First-principles data

With DFT-HSE06, we obtain for MgZn5O6 (Cm) a volume of 11.9 Å³/atom.
Calculations on CdZnBe2Te4 (Pc) (carriers: holes) with HSE06 with spin-orbit coupling where it matters, at 300 K yield a density-of-states mass of the holes in HSE06 of 0.43 mₑ.